Relaxed structures from a DFT study of the reaction O-GaMe2* + H2O2 → O-GaMe(OMe)* + H2O (oxidant's insertion; following O-H* + GaMe3 → O-GaMe2* + CH4; the grafted Ga is bonded to one O and one OH of the surface) on hydroxylated β-Ga2O3(010), with 5.8 terminal OH and 5.8 bridging OH per nm²

They can include metastable forms and reference structures, such as a clean host or a free molecule. Learned potentials proposed many of the starting structures, and made any amorphous part.

A slab (C2Ga49H37O89), relaxed in r2SCAN+rVV10 with the first 64 atoms held:
177
Lattice="11.595 0 0 -2.9132 11.8541 0 0 0 27.5" pbc="T T F"
H 0.086 2.013 6
H 5.876 2.017 6.003
H 3.481 5.823 6.08
H 9.279 5.826 6.08
H 0.776 6.104 6.14
H 6.575 6.106 6.142
H 3.143 9.469 6.338
H 8.938 9.467 6.337
O 2.661 6.245 6.366
O 8.458 6.245 6.366
O -0.102 5.953 6.536
O 5.697 5.956 6.538
O 2.764 10.25 6.752
O 8.56 10.249 6.75
O -0.211 1.915 6.909
O 5.583 1.913 6.912
H -0.789 7.461 7.334
H 5.008 7.463 7.335
H 4.661 0.448 7.402
H 10.461 0.448 7.402
H -1.98 11.414 7.382
H 3.818 11.414 7.382
H 4.384 3.201 7.571
H 10.173 3.206 7.567
Ga 0.117 4.928 8.009
Ga 5.914 4.929 8.009
Ga 2.827 6.977 7.999
Ga 8.624 6.977 8
O 1.466 0.061 8.066
O 7.262 0.062 8.067
O -1.32 7.886 8.054
O 4.476 7.888 8.054
O 1.3 11.826 8.138
O 7.098 11.827 8.137
O 1.547 3.789 8.156
O 7.344 3.789 8.156
O 4.306 3.982 8.152
O 10.102 3.982 8.155
O 1.374 8.075 8.206
O 7.172 8.075 8.206
Ga 1.709 9.922 8.244
Ga 7.506 9.922 8.244
Ga 1.116 1.959 8.26
Ga 6.912 1.959 8.261
Ga 2.921 4.041 9.534
Ga 8.717 4.042 9.535
Ga 4.236 1.048 9.644
Ga 10.034 1.049 9.644
O 2.686 2.036 9.598
O 8.483 2.036 9.598
O 0.06 5.902 9.586
O 5.857 5.903 9.587
O 2.857 5.961 9.554
O 8.654 5.961 9.554
Ga -0.03 7.827 9.558
Ga 5.768 7.827 9.558
O 0.17 9.834 9.603
O 5.967 9.835 9.604
Ga -1.381 10.825 9.586
Ga 4.416 10.825 9.586
O 2.834 9.941 9.747
O 8.632 9.941 9.747
O 0.026 1.931 9.768
O 5.823 1.93 9.769
O 9.954 3.975 11.044
O -1.289 7.88 11.04
O 1.544 3.849 11.135
O 7.34 3.849 11.125
O 4.149 3.981 11.051
Ga -0.034 4.842 11.077
Ga 5.763 4.842 11.074
Ga 2.909 7.001 11.078
Ga 8.69 7.014 11.061
O 4.511 7.881 11.056
O 1.336 8.012 11.142
O 7.122 8.014 11.135
O 4.275 0.043 11.189
O 10.067 0.05 11.185
Ga 1.33 1.87 11.213
Ga 7.125 1.871 11.218
Ga 1.554 9.988 11.218
Ga 7.335 9.989 11.199
O -1.394 11.814 11.157
O 4.386 11.815 11.155
O 8.57 2.064 12.647
Ga 8.78 4.047 12.551
Ga 2.983 4.056 12.565
O 0.064 5.895 12.587
O 5.847 5.894 12.579
O 2.83 5.975 12.606
O 8.624 5.961 12.569
Ga -0.11 7.807 12.553
Ga 5.664 7.814 12.609
O 5.88 9.814 12.634
Ga 4.353 1.06 12.73
Ga 10.141 1.067 12.725
O 0.166 1.923 12.738
O 5.961 1.928 12.738
O 2.773 2.056 12.661
O 0.096 9.788 12.664
O 8.491 9.952 12.718
Ga -1.483 10.796 12.702
Ga 4.312 10.818 12.712
O 2.707 9.932 12.761
O 4.282 3.996 14.016
O 10.085 4.01 13.998
O -1.391 7.821 14.009
O 7.415 3.902 14.149
Ga 0.076 4.891 14.121
Ga 5.864 4.903 14.108
Ga 8.592 6.971 14.102
O 4.45 7.82 14.102
O 7.039 7.944 14.133
Ga 1.415 1.886 14.217
Ga 7.209 1.909 14.249
O 1.635 3.916 14.157
Ga 2.857 6.969 14.161
O 1.271 7.939 14.193
Ga 7.2 9.981 14.194
O 4.344 11.851 14.249
O 4.258 0.028 14.256
O 10.074 0.059 14.265
Ga 1.446 9.953 14.251
O -1.428 11.804 14.259
Ga 3.173 3.999 15.512
Ga 8.968 4.029 15.492
Ga -0.281 7.827 15.493
O 5.816 9.747 15.532
O 8.588 9.797 15.546
O 2.749 2.156 15.639
O 8.6 2.184 15.606
O 8.633 5.925 15.622
O 0.04 9.667 15.635
O 0.076 2.022 15.67
O 5.821 1.952 15.666
O 0.048 5.946 15.672
O 2.828 5.88 15.689
O 5.888 5.887 15.675
Ga 5.645 7.851 15.678
Ga 4.195 1.037 15.809
Ga 10.038 1.06 15.821
O 2.726 9.939 15.786
Ga -1.439 10.762 15.79
Ga 4.391 10.834 15.799
H 5.752 2.735 16.242
H 3.393 6.414 16.349
H 8.2 9.262 16.27
H -0.473 5.445 16.358
H 5.37 5.395 16.357
H 0.613 1.837 16.456
H 2.183 10.379 16.486
O 4.472 4.005 16.896
O 10.026 4.326 17.008
O 4.306 7.557 16.979
O 7.239 7.996 17.049
O -1.401 7.716 17.103
H 3.738 8.324 17.104
O 4.337 0.005 17.287
Ga 8.568 6.635 17.323
O -1.455 11.563 17.406
O 4.61 11.581 17.426
O 10.273 0.349 17.455
H 10.278 3.55 17.515
H 6.748 0.23 17.7
H -1.258 8.439 17.724
H -2.379 11.707 17.683
H 0.548 11.731 17.685
H 9.393 0.101 17.786
H 4.144 4.006 17.799
H 6.331 9.608 17.969
C 6.851 8.693 18.249
H 7.74 8.961 18.83
H 7.766 4.866 18.916
H 6.189 8.073 18.854
C 8.329 5.791 19.048
H 9.301 5.534 19.465
H 7.79 6.433 19.742

A slab (C2Ga49H37O89), relaxed in r2SCAN+rVV10 with the first 64 atoms held:
177
Lattice="11.595 0 0 -2.9132 11.8541 0 0 0 27.5" pbc="T T F"
H 0.086 2.013 6
H 5.876 2.017 6.003
H 3.481 5.823 6.08
H 9.279 5.826 6.08
H 0.776 6.104 6.14
H 6.575 6.106 6.142
H 3.143 9.469 6.338
H 8.938 9.467 6.337
O 2.661 6.245 6.366
O 8.458 6.245 6.366
O -0.102 5.953 6.536
O 5.697 5.956 6.538
O 2.764 10.25 6.752
O 8.56 10.249 6.75
O -0.211 1.915 6.909
O 5.583 1.913 6.912
H -0.789 7.461 7.334
H 5.008 7.463 7.335
H 4.661 0.448 7.402
H 10.461 0.448 7.402
H -1.98 11.414 7.382
H 3.818 11.414 7.382
H 4.384 3.201 7.571
H 10.173 3.206 7.567
Ga 0.117 4.928 8.009
Ga 5.914 4.929 8.009
Ga 2.827 6.977 7.999
Ga 8.624 6.977 8
O 1.466 0.061 8.066
O 7.262 0.062 8.067
O -1.32 7.886 8.054
O 4.476 7.888 8.054
O 1.3 11.826 8.138
O 7.098 11.827 8.137
O 1.547 3.789 8.156
O 7.344 3.789 8.156
O 4.306 3.982 8.152
O 10.102 3.982 8.155
O 1.374 8.075 8.206
O 7.172 8.075 8.206
Ga 1.709 9.922 8.244
Ga 7.506 9.922 8.244
Ga 1.116 1.959 8.26
Ga 6.912 1.959 8.261
Ga 2.921 4.041 9.534
Ga 8.717 4.042 9.535
Ga 4.236 1.048 9.644
Ga 10.034 1.049 9.644
O 2.686 2.036 9.598
O 8.483 2.036 9.598
O 0.06 5.902 9.586
O 5.857 5.903 9.587
O 2.857 5.961 9.554
O 8.654 5.961 9.554
Ga -0.03 7.827 9.558
Ga 5.768 7.827 9.558
O 0.17 9.834 9.603
O 5.967 9.835 9.604
Ga -1.381 10.825 9.586
Ga 4.416 10.825 9.586
O 2.834 9.941 9.747
O 8.632 9.941 9.747
O 0.026 1.931 9.768
O 5.823 1.93 9.769
O 9.953 3.973 11.042
O -1.292 7.883 11.036
O 1.543 3.848 11.137
O 7.339 3.847 11.124
O 4.148 3.981 11.051
Ga -0.035 4.836 11.07
Ga 5.762 4.84 11.072
Ga 2.906 6.999 11.079
Ga 8.689 7.014 11.063
O 4.51 7.877 11.057
O 1.335 8.015 11.139
O 7.122 8.015 11.138
O 4.275 0.046 11.189
O 10.066 0.051 11.188
Ga 1.329 1.868 11.218
Ga 7.126 1.869 11.218
Ga 1.552 9.992 11.214
Ga 7.339 9.991 11.202
O -1.393 11.813 11.16
O 4.388 11.814 11.156
Ga 8.777 4.044 12.547
Ga -0.113 7.814 12.546
Ga 2.983 4.051 12.567
O 0.064 5.904 12.57
O 5.847 5.891 12.577
O 2.826 5.97 12.606
O 8.62 5.957 12.569
Ga 5.665 7.81 12.608
O 5.881 9.804 12.639
Ga 4.348 1.067 12.729
Ga 10.145 1.065 12.734
O 0.172 1.914 12.737
O 5.96 1.928 12.737
O 2.77 2.063 12.667
O 8.572 2.063 12.653
O 0.09 9.794 12.66
O 8.494 9.952 12.722
Ga -1.485 10.808 12.715
Ga 4.315 10.815 12.712
O 2.709 9.93 12.754
O 4.281 4.003 14.016
O 10.087 4.03 13.989
O -1.394 7.81 14.005
O 7.418 3.903 14.146
Ga 0.077 4.917 14.103
Ga 5.867 4.902 14.107
Ga 8.596 6.948 14.112
O 4.451 7.813 14.102
O 7.045 7.927 14.146
O 4.254 0.029 14.249
O 1.619 3.92 14.179
Ga 2.854 6.965 14.161
O 1.271 7.938 14.177
Ga 1.448 9.956 14.238
Ga 7.202 9.972 14.196
O 10.059 0.044 14.265
Ga 1.397 1.894 14.251
Ga 7.197 1.903 14.252
O -1.445 11.815 14.282
O 4.339 11.841 14.253
Ga 3.183 3.997 15.519
Ga 8.984 4.001 15.481
Ga -0.278 7.85 15.482
O 5.821 9.735 15.543
O 8.594 9.786 15.54
O 0.009 1.984 15.614
O 2.756 2.161 15.637
O 8.569 2.173 15.62
O 8.671 5.894 15.647
O 0.043 9.681 15.607
O 5.807 1.954 15.657
O 2.833 5.878 15.692
O 5.903 5.883 15.679
O 0.063 5.975 15.659
Ga 5.641 7.842 15.677
Ga 4.188 1.029 15.807
Ga 10.004 1.025 15.836
O 2.722 9.919 15.772
Ga -1.44 10.769 15.806
Ga 4.386 10.816 15.798
H 5.744 2.732 16.239
H -0.043 2.775 16.177
H 8.176 9.346 16.305
H 5.384 5.39 16.362
H -0.404 5.477 16.37
H 3.398 6.414 16.351
H 2.181 10.363 16.471
O 4.484 4.013 16.901
O 10.279 4.082 16.875
O 4.305 7.552 16.979
O -1.382 7.756 17.104
O 7.231 7.979 17.089
H 3.733 8.318 17.097
Ga 8.592 6.682 17.311
O 1.429 11.845 17.279
O 10.231 0.263 17.442
O 4.557 11.545 17.438
O -1.396 11.313 17.52
H -1.312 8.556 17.641
H 6.661 0.135 17.717
H 10.042 3.666 17.708
H 0.551 11.684 17.665
H 9.349 0.025 17.776
H 4.152 3.984 17.802
H -2.254 11.702 17.759
H 6.213 9.498 18.051
C 6.824 8.633 18.308
H 7.938 4.777 18.852
H 6.24 7.955 18.931
H 7.704 8.983 18.857
C 8.508 5.699 18.981
H 9.514 5.445 19.313
H 8.023 6.288 19.76

A slab (C2Ga49H37O89), relaxed in r2SCAN+rVV10 with the first 64 atoms held:
177
Lattice="11.595 0 0 -2.9132 11.8541 0 0 0 27.5" pbc="T T F"
H 0.086 2.013 6
H 5.876 2.017 6.003
H 3.481 5.823 6.08
H 9.279 5.826 6.08
H 0.776 6.104 6.14
H 6.575 6.106 6.142
H 3.143 9.469 6.338
H 8.938 9.467 6.337
O 2.661 6.245 6.366
O 8.458 6.245 6.366
O -0.102 5.953 6.536
O 5.697 5.956 6.538
O 2.764 10.25 6.752
O 8.56 10.249 6.75
O -0.211 1.915 6.909
O 5.583 1.913 6.912
H -0.789 7.461 7.334
H 5.008 7.463 7.335
H 4.661 0.448 7.402
H 10.461 0.448 7.402
H -1.98 11.414 7.382
H 3.818 11.414 7.382
H 4.384 3.201 7.571
H 10.173 3.206 7.567
Ga 0.117 4.928 8.009
Ga 5.914 4.929 8.009
Ga 2.827 6.977 7.999
Ga 8.624 6.977 8
O 1.466 0.061 8.066
O 7.262 0.062 8.067
O -1.32 7.886 8.054
O 4.476 7.888 8.054
O 1.3 11.826 8.138
O 7.098 11.827 8.137
O 1.547 3.789 8.156
O 7.344 3.789 8.156
O 4.306 3.982 8.152
O 10.102 3.982 8.155
O 1.374 8.075 8.206
O 7.172 8.075 8.206
Ga 1.709 9.922 8.244
Ga 7.506 9.922 8.244
Ga 1.116 1.959 8.26
Ga 6.912 1.959 8.261
Ga 2.921 4.041 9.534
Ga 8.717 4.042 9.535
Ga 4.236 1.048 9.644
Ga 10.034 1.049 9.644
O 2.686 2.036 9.598
O 8.483 2.036 9.598
O 0.06 5.902 9.586
O 5.857 5.903 9.587
O 2.857 5.961 9.554
O 8.654 5.961 9.554
Ga -0.03 7.827 9.558
Ga 5.768 7.827 9.558
O 0.17 9.834 9.603
O 5.967 9.835 9.604
Ga -1.381 10.825 9.586
Ga 4.416 10.825 9.586
O 2.834 9.941 9.747
O 8.632 9.941 9.747
O 0.026 1.931 9.768
O 5.823 1.93 9.769
O 9.952 3.973 11.042
O -1.291 7.883 11.036
O 1.544 3.848 11.136
O 7.339 3.847 11.123
O 4.148 3.981 11.051
Ga -0.035 4.836 11.069
Ga 5.763 4.84 11.072
Ga 2.906 6.999 11.079
Ga 8.689 7.014 11.063
O 4.511 7.877 11.057
O 1.335 8.015 11.139
O 7.122 8.014 11.138
O 4.276 0.046 11.189
O 10.066 0.051 11.188
Ga 1.33 1.868 11.218
Ga 7.126 1.869 11.218
Ga 1.552 9.992 11.214
Ga 7.338 9.991 11.202
O -1.393 11.813 11.16
O 4.388 11.814 11.156
Ga 8.776 4.043 12.547
Ga -0.112 7.815 12.546
Ga 2.984 4.051 12.567
O 0.063 5.904 12.569
O 5.847 5.891 12.578
O 2.828 5.97 12.607
O 8.621 5.957 12.568
Ga 5.666 7.809 12.608
O 5.881 9.804 12.639
Ga 4.348 1.067 12.73
Ga 10.146 1.065 12.735
O 0.172 1.914 12.737
O 5.961 1.926 12.737
O 2.77 2.063 12.667
O 8.572 2.062 12.653
O 0.091 9.795 12.66
O 8.495 9.952 12.722
Ga -1.485 10.808 12.715
Ga 4.315 10.815 12.712
O 2.709 9.93 12.753
O 4.281 4.004 14.016
O 10.089 4.03 13.988
O -1.393 7.81 14.004
O 7.419 3.903 14.146
Ga 0.077 4.918 14.102
Ga 5.867 4.901 14.107
Ga 8.597 6.948 14.111
O 4.453 7.812 14.104
O 7.046 7.927 14.146
O 4.256 0.028 14.249
O 1.619 3.92 14.18
Ga 2.855 6.966 14.162
O 1.271 7.938 14.176
Ga 1.448 9.956 14.237
Ga 7.203 9.972 14.196
O 10.059 0.043 14.265
Ga 1.397 1.895 14.252
Ga 7.198 1.903 14.252
O -1.446 11.815 14.282
O 4.34 11.841 14.254
Ga 3.181 3.997 15.519
Ga 8.985 4.001 15.481
Ga -0.278 7.851 15.482
O 5.822 9.735 15.543
O 8.595 9.785 15.539
O 0.009 1.982 15.616
O 2.756 2.16 15.636
O 8.571 2.173 15.62
O 8.674 5.893 15.645
O 0.041 9.682 15.604
O 5.807 1.954 15.657
O 2.835 5.88 15.692
O 5.905 5.882 15.679
O 0.064 5.976 15.658
Ga 5.645 7.841 15.676
Ga 4.188 1.029 15.807
Ga 10.004 1.024 15.836
O 2.723 9.915 15.77
Ga -1.441 10.771 15.806
Ga 4.386 10.815 15.798
H 5.744 2.732 16.239
H -0.049 2.775 16.178
H 8.178 9.343 16.304
H 5.385 5.392 16.363
H -0.405 5.475 16.368
H 3.4 6.413 16.352
H 2.182 10.357 16.47
O 4.481 4.012 16.901
O 10.289 4.077 16.868
O 4.316 7.545 16.984
O -1.379 7.755 17.106
O 7.24 7.98 17.089
H 3.751 8.314 17.117
Ga 8.596 6.68 17.312
O 1.43 11.846 17.28
O 10.227 0.254 17.44
O 4.551 11.544 17.439
O -1.397 11.311 17.521
H -1.313 8.558 17.639
H 6.651 0.127 17.718
H 10.04 3.691 17.712
H 0.551 11.685 17.666
H 9.344 0.023 17.776
H 4.148 3.979 17.801
H -2.255 11.699 17.76
H 6.259 9.526 18.047
C 6.83 8.635 18.307
H 7.934 4.761 18.83
H 6.207 7.972 18.908
H 7.71 8.945 18.88
C 8.503 5.682 18.972
H 9.504 5.424 19.316
H 8.007 6.267 19.747

A slab (C2Ga49H37O89), relaxed in r2SCAN+rVV10 with the first 64 atoms held:
177
Lattice="11.595 0 0 -2.9132 11.8541 0 0 0 27.5" pbc="T T F"
H 0.086 2.013 6
H 5.876 2.017 6.003
H 3.481 5.823 6.08
H 9.279 5.826 6.08
H 0.776 6.104 6.14
H 6.575 6.106 6.142
H 3.143 9.469 6.338
H 8.938 9.467 6.337
O 2.661 6.245 6.366
O 8.458 6.245 6.366
O -0.102 5.953 6.536
O 5.697 5.956 6.538
O 2.764 10.25 6.752
O 8.56 10.249 6.75
O -0.211 1.915 6.909
O 5.583 1.913 6.912
H -0.789 7.461 7.334
H 5.008 7.463 7.335
H 4.661 0.448 7.402
H 10.461 0.448 7.402
H -1.98 11.414 7.382
H 3.818 11.414 7.382
H 4.384 3.201 7.571
H 10.173 3.206 7.567
Ga 0.117 4.928 8.009
Ga 5.914 4.929 8.009
Ga 2.827 6.977 7.999
Ga 8.624 6.977 8
O 1.466 0.061 8.066
O 7.262 0.062 8.067
O -1.32 7.886 8.054
O 4.476 7.888 8.054
O 1.3 11.826 8.138
O 7.098 11.827 8.137
O 1.547 3.789 8.156
O 7.344 3.789 8.156
O 4.306 3.982 8.152
O 10.102 3.982 8.155
O 1.374 8.075 8.206
O 7.172 8.075 8.206
Ga 1.709 9.922 8.244
Ga 7.506 9.922 8.244
Ga 1.116 1.959 8.26
Ga 6.912 1.959 8.261
Ga 2.921 4.041 9.534
Ga 8.717 4.042 9.535
Ga 4.236 1.048 9.644
Ga 10.034 1.049 9.644
O 2.686 2.036 9.598
O 8.483 2.036 9.598
O 0.06 5.902 9.586
O 5.857 5.903 9.587
O 2.857 5.961 9.554
O 8.654 5.961 9.554
Ga -0.03 7.827 9.558
Ga 5.768 7.827 9.558
O 0.17 9.834 9.603
O 5.967 9.835 9.604
Ga -1.381 10.825 9.586
Ga 4.416 10.825 9.586
O 2.834 9.941 9.747
O 8.632 9.941 9.747
O 0.026 1.931 9.768
O 5.823 1.93 9.769
O 4.15 3.983 11.049
O 9.954 3.973 11.043
O -1.292 7.884 11.038
O 7.34 3.846 11.123
O 1.542 3.853 11.136
Ga -0.035 4.841 11.072
Ga 5.764 4.841 11.071
Ga 2.905 7 11.079
Ga 8.691 7.011 11.066
O 4.512 7.873 11.059
O 1.334 8.015 11.14
O 7.125 8.012 11.141
O 4.273 0.045 11.189
O 10.07 0.044 11.182
Ga 1.33 1.871 11.217
Ga 7.125 1.868 11.216
Ga 1.555 9.991 11.213
Ga 7.342 9.984 11.21
O -1.396 11.816 11.156
O 4.391 11.812 11.157
Ga 8.778 4.04 12.546
O 8.572 2.06 12.65
Ga 2.983 4.052 12.562
O 0.054 5.911 12.574
O 5.852 5.89 12.578
O 2.821 5.97 12.606
O 8.625 5.954 12.573
Ga -0.118 7.821 12.552
Ga 5.664 7.809 12.615
O 5.886 9.799 12.642
Ga 4.346 1.068 12.729
Ga 10.147 1.063 12.721
O 0.168 1.921 12.734
O 5.959 1.929 12.734
O 2.77 2.067 12.659
O 0.092 9.797 12.658
O 8.502 9.946 12.74
Ga -1.482 10.811 12.707
Ga 4.322 10.811 12.712
O 2.712 9.929 12.753
O 4.274 3.995 14.01
O 10.092 4.021 13.991
O -1.416 7.838 14.014
O 7.422 3.895 14.141
Ga 0.075 4.922 14.105
Ga 5.863 4.887 14.099
Ga 8.593 6.937 14.121
O 4.453 7.81 14.106
O 10.049 0.036 14.239
Ga 1.395 1.907 14.248
Ga 7.199 1.899 14.245
O 1.611 3.917 14.181
Ga 2.853 6.965 14.162
O 1.264 7.939 14.179
O 7.056 7.935 14.159
Ga 1.45 9.957 14.235
Ga 7.214 9.953 14.215
O 4.263 0.031 14.251
O -1.428 11.836 14.256
O 4.338 11.839 14.254
Ga 3.181 4 15.52
Ga 8.984 3.997 15.48
Ga -0.292 7.856 15.488
O 5.816 9.726 15.549
O 0.014 1.957 15.637
O 5.811 1.97 15.644
O 2.758 2.162 15.633
O 8.57 2.168 15.629
O 8.661 5.877 15.65
O 0.033 9.688 15.595
O 2.822 5.874 15.687
O 5.88 5.866 15.662
O 0.048 5.984 15.658
Ga 5.637 7.828 15.704
O 8.537 9.915 15.682
Ga 4.197 1.04 15.805
Ga 9.996 1.017 15.804
O 2.716 9.915 15.775
Ga -1.416 10.809 15.787
Ga 4.382 10.809 15.796
H 5.767 2.733 16.245
H -0.074 2.763 16.178
H 3.385 6.426 16.347
H 5.376 5.367 16.352
H -0.425 5.471 16.359
H 8.001 10.247 16.433
H 2.181 10.379 16.467
O 10.316 4.053 16.848
O 4.476 4.007 16.908
O 4.244 7.558 16.961
H 3.647 8.315 17.007
O -1.412 7.774 17.092
O 7.101 7.838 17.129
O 4.389 0.001 17.273
O 10.217 0.047 17.31
Ga 8.57 6.692 17.306
O 4.549 11.556 17.429
O -1.291 11.388 17.492
H -1.414 8.618 17.562
H 6.639 0.115 17.718
H 10.042 3.793 17.732
H 0.597 11.688 17.659
H 6.419 11.754 17.69
H 4.14 4.033 17.808
H -2.103 11.84 17.761
H 6.098 9.405 18.029
C 6.814 8.626 18.29
H 7.725 9.114 18.657
H 8.014 4.782 18.897
C 8.591 5.706 18.98
H 6.385 8.008 19.082
H 9.612 5.465 19.273
H 8.141 6.305 19.774
